orthorhombic In2Ir3CoZr2 [C222], +3% equibiaxial strain in (010), other strain components zero by DFT (LDA) → density of states within about 0.2 eV of the Fermi level 0.438 states/eV per atom
tetragonal AgHfZr [P4/nmm] by DFT-PBEsol → density of states within about 0.2 eV of the Fermi level 0.947 states/eV per atom, shear modulus (Hill average) 43.96 GPa, Young's modulus (Hill average) 116.3 GPa, elastic constant C11 167.4 GPa, elastic constant C12 63.30 GPa, elastic constant C13 94.37 GPa
rhombohedral TaS2 [R-3m], -1.6% (0001) biaxial strain by rVV10 → density of states within about 0.2 eV of the Fermi level 0.496 states/eV per atom, mean Fermi velocity 5.241 10⁵ m/s, energy relative to the unstrained cell 6.028 meV/atom, mean in-plane stress, positive in tension -3.076 GPa
ZrMgSi [P-6m2] by DFT-r2SCAN → density of states within about 0.2 eV of the Fermi level 0.271 states/eV per atom, mean Fermi velocity 4.386 10⁵ m/s, Drude plasma energy (mean over directions) 2.900 eV, Drude plasma energy (in the basal plane) 2.446 eV, Drude plasma energy (along c) 3.641 eV, resistivity times mean free path, ρλ (mean over directions) 30.54 10⁻¹⁶ Ω m²
orthorhombic SnZnInLa [Pmmm] by DFT-HSE06 → density of states within about 0.2 eV of the Fermi level 0.422 states/eV per atom
phi-AgIn2 [I4/mcm] by DFT-PBEsol → density of states within about 0.2 eV of the Fermi level 0.393 states/eV per atom
orthorhombic AlCuMg [Imma], at p = 5 GPa by optB88-vdW → density of states within about 0.2 eV of the Fermi level 0.227 states/eV per atom
tetragonal ZnRhIrTa [I-4m2] by LDA (VWN) → density of states within about 0.2 eV of the Fermi level 0.291 states/eV per atom, mean Fermi velocity 6.992 10⁵ m/s
orthorhombic Pt2Ta [Cmcm], uniaxial [100] strain of +1.5%, laterally clamped by DFT-HSE06 → density of states within about 0.2 eV of the Fermi level 0.281 states/eV per atom, energy relative to the unstrained cell 5.054 meV/atom, uniaxial stress, positive in tension 6.644 GPa
PbPdPt2O6 [Cmmm] by DFT-r2SCAN → density of states within about 0.2 eV of the Fermi level 0.300 states/eV per atom
trigonal ZrHf2Se4Te2 [P3m1], at p = 1 GPa by r²SCAN+rVV10 → density of states within about 0.2 eV of the Fermi level 0.157 states/eV per atom
tetragonal Al2InCo3 [P4/mmm] by DFT-PBEsol → density of states within about 0.2 eV of the Fermi level 0.493 states/eV per atom, shear modulus (Hill average) 100.5 GPa, Young's modulus (Hill average) 253.7 GPa, elastic constant C11 297.9 GPa, elastic constant C12 104.0 GPa, elastic constant C13 134.7 GPa
cubic BiMgAu [F-43m], at p = 3 GPa by DFT-HSE06 → density of states within about 0.2 eV of the Fermi level 0.195 states/eV per atom, mean Fermi velocity 9.028 10⁵ m/s
orthorhombic PdTiSi2 [Pmn21] by DFT-HSE06 → density of states within about 0.2 eV of the Fermi level 0.304 states/eV per atom
Sr2CaAu [P4mm] by PBEsol+D3(BJ) → density of states within about 0.2 eV of the Fermi level 0.896 states/eV per atom
rhombohedral Al4CoRu2 [R-3m] by rev-vdW-DF2 → density of states within about 0.2 eV of the Fermi level 0.517 states/eV per atom
Hf2TiSe3Te3 [P3m1], at 0.5 GPa by TM → density of states within about 0.2 eV of the Fermi level 0.271 states/eV per atom
SnSi4C2Ge3 [Imm2] by GFN1-xTB (tight binding) → density of states within about 0.2 eV of the Fermi level 0.234 states/eV per atom
PtMoTe4 [P-6m2] by DFT (LDA) → density of states within about 0.2 eV of the Fermi level 0.398 states/eV per atom, shear modulus (Hill average) 29.68 GPa, Young's modulus (Hill average) 74.50 GPa, elastic constant C11 107.2 GPa, elastic constant C12 37.64 GPa, elastic constant C13 32.46 GPa
trigonal TaVP2 [P-3m1] by DFT-r2SCAN → density of states within about 0.2 eV of the Fermi level 0.519 states/eV per atom, mean Fermi velocity 2.825 10⁵ m/s, Drude plasma energy (mean over directions) 3.311 eV, Drude plasma energy (in the basal plane) 3.392 eV, resistivity times mean free path, ρλ (mean over directions) 15.99 10⁻¹⁶ Ω m², resistivity times mean free path, ρλ (in the basal plane) 15.35 10⁻¹⁶ Ω m²
tetragonal CuNbBaAs2 [I-4m2] by DFT-HSE06 → density of states within about 0.2 eV of the Fermi level 0.541 states/eV per atom
tetragonal Hf2CuAs3 [P-4m2] by WC → density of states within about 0.2 eV of the Fermi level 0.385 states/eV per atom
rhombohedral Al4Pt2Ru [R-3m], +2% [0001] uniaxial strain by HSE12s+SOC → density of states within about 0.2 eV of the Fermi level 0.212 states/eV per atom, energy relative to the unstrained cell 4.529 meV/atom, uniaxial stress, positive in tension 4.836 GPa
Rh2CdIn [P4/mmm] by DFT-HSE06 → density of states within about 0.2 eV of the Fermi level 0.300 states/eV per atom, mean Fermi velocity 6.865 10⁵ m/s, shear modulus (Hill average) 72.09 GPa, Young's modulus (Hill average) 187.9 GPa, elastic constant C11 224.4 GPa, elastic constant C12 130.1 GPa
PtAgCu2 [P4mm] by HSE12s+SOC → density of states within about 0.2 eV of the Fermi level 0.249 states/eV per atom, mean Fermi velocity 10.38 10⁵ m/s
orthorhombic WLaO4 [Cmmm], with the lattice vectors of ScWO4 by PBEsol+SOC → density of states within about 0.2 eV of the Fermi level 0.291 states/eV per atom
trigonal W3S2Se4 [P3m1], with the lattice vectors of Pt3S2Se4 by HLE17 → density of states within about 0.2 eV of the Fermi level 0.654 states/eV per atom
La2ZrN3 [P-3m1] by DFT-r2SCAN → density of states within about 0.2 eV of the Fermi level 0.237 states/eV per atom, Drude plasma energy (mean over directions) 4.748 eV, Drude plasma energy (in the basal plane) 4.801 eV, Drude plasma energy (along c) 4.642 eV, resistivity times mean free path, ρλ (mean over directions) 17.08 10⁻¹⁶ Ω m², resistivity times mean free path, ρλ (in the basal plane) 16.82 10⁻¹⁶ Ω m²
orthorhombic PtCuMoTa [Pmmm], with the lattice vectors of TaMoIrPt by DFT (LDA) → density of states within about 0.2 eV of the Fermi level 0.858 states/eV per atom, mean Fermi velocity 3.958 10⁵ m/s
tetragonal BiIn [P4/nmm], +2.4% (001) biaxial strain by DFT-PBEsol (remark: doubtful) → density of states within about 0.2 eV of the Fermi level 0.374 states/eV per atom, energy relative to the unstrained cell 5.923 meV/atom
trigonal In3Pd2 [P-3m1], -2.4% [0001] uniaxial strain by DFT-HSE06 → density of states within about 0.2 eV of the Fermi level 0.224 states/eV per atom, energy relative to the unstrained cell 7.223 meV/atom, uniaxial stress, positive in tension -5.333 GPa
trigonal ZrTi2HfN4 [P3m1], with the lattice vectors of HfTi2MoN4 by revTPSS → density of states within about 0.2 eV of the Fermi level 0.350 states/eV per atom